[r2SCAN meta-GGA] rhombohedral Fe₅Co₂ (R-3m): net magnetization = 2.47 μ_B/atom
[r2SCAN meta-GGA] monoclinic NaAgGa₂O₄ (P2₁), (20-1)-oriented surface: surface energy per unit area = 1.10 J m⁻²
[r2SCAN, Reuss's bound at 300 K] monoclinic Hf₃SnO₈ (P2): r2SCAN-calculated K_Reuss at 300 K = 187.5 GPa
[r2SCAN meta-GGA] tetragonal Sr₃Ga₂O₆ (I4/mmm): cell volume per atom = 13.6 Å³ per atom
[r2SCAN meta-GGA] monoclinic Y₂IrGe (P2₁/m): volumetric mass density = 8.20 g cm⁻³, energy above the convex hull of competing phases = 22 meV per atom, crystal binding energy relative to isolated atoms = 5.75 eV per atom, Fermi-level density of states = 0.70 per eV per atom
[r2SCAN meta-GGA] orthorhombic CdAlSbTe (Pca2₁) (remark: without LO-TO splitting): highest Γ-point phonon frequency = 316 1/cm
[r2SCAN meta-GGA] hexagonal Ba₄Zn₃Ga₅ (P-6m2): width of the energy window where the principal components of Re ε differ in sign = 0.00 eV, C*ab = 14, lightness L* = 72, a* value = 11, CIELAB yellow-blue coordinate b* = 9, lowest principal plasma energy = 0.58 eV
[r2SCAN+U] orthorhombic KCuO₂ (Cmcm): ΔHf = -1.14 eV per atom
[r2SCAN+rVV10] tetragonal RbZn₄P₃ (P4/mmm): shear elastic modulus = 28 GPa, elastic modulus = 70 GPa
[r2SCAN+rVV10] monoclinic AgAlSeS (Cc), (20-1)-oriented surface: surface energy per unit area = 0.62 J m⁻²
[r2SCAN meta-GGA] YScSe3 (Pnma), temperature: 300: κL along the highest-κ direction at 300 K (r2SCAN, BTE) = 1.98 W m-1 K-1, directionally averaged lattice thermal conductivity κl at 300 K for a monoisotopic composition (Peierls–Boltzmann equation, r2SCAN) = 1.75 W m-1 K-1, r2SCAN four-phonon scattering fraction for heat-carrying modes at 300 K = 14.55 %, r2SCAN BTE mean free path Λ50 at 50% thermal conductivity accumulation at 300 K = 9.3 nm, lattice thermal conductivity along the a axis at 300 K from the Boltzmann transport equation with r2SCAN = 1.98 W m-1 K-1, phonon thermal conductivity along b at 300 K from r²SCAN Boltzmann transport calculations = 1.57 W m-1 K-1
[r2SCAN meta-GGA] cubic NbMn (Pm-3m): cell volume per atom = 14.2 Å³ per atom